Calculated properties

HSE06 hybrid DFT run on Sr2AgAuAsPO8 (Amm2) finished: enthalpy of formation = -1.89 eV/atom
r²SCAN+D3(BJ)-ATM run on BaSrSb2O4Cl2 (Amm2) finished: enthalpy of formation = -2.36 eV/atom
r2SCAN meta-GGA run on Nb3C (Cmcm) finished: enthalpy of formation = -0.19 eV/atom
r²SCAN+D3(BJ) run on CaAg2SiSe2S2 (C2) finished: enthalpy of formation = -0.91 eV/atom
TPSS run on InGa (Fd-3m) finished: enthalpy of formation = 0.05 eV/atom
DFT (PBEsol) run on Ba2Sr2Zn (P4/mmm) finished: enthalpy of formation = 0.01 eV/atom
HSE06 hybrid DFT run on In2Al3GaAs4P2 (Cm) finished: enthalpy of formation = -0.49 eV/atom
WC run on Ba3BN3 (P4/mmm) finished: enthalpy of formation = -0.90 eV/atom
N12 run on Sr2MnHgO2Se2 (Cm) finished: enthalpy of formation = -1.42 eV/atom
DFT-LDA run on V2TiMoSi4 (Pmm2) (remark: doubtful: it includes the strain energy of another functional's geometry) finished: enthalpy of formation = -0.41 eV/atom
MACE-MPA-0+D3(BJ) (machine-learned potential) run on Zn5S4Te (R3m) finished: enthalpy of formation = -0.73 eV/atom
r2SCAN meta-GGA run on Ga4PAsSb2 (R3m) finished: enthalpy of formation = -0.30 eV/atom
optB88-vdW run on BaSr5Si2O10 (Fmm2) (remark: doubtful: it includes the strain energy of another functional's geometry) finished: enthalpy of formation = -3.24 eV/atom
SevenNet-0 (machine-learned potential) run on CsSr2O6I (R3) finished: enthalpy of formation = -1.74 eV/atom
BLYP run on rhombohedral Al4C3 (R-3m) finished: enthalpy of formation = -0.40 eV/atom [measured: formation enthalpy = -209 kJ/mol (298 K)]
DFT (PBEsol) run on V4SnB2Se (P-6m2) finished: enthalpy of formation = -0.47 eV/atom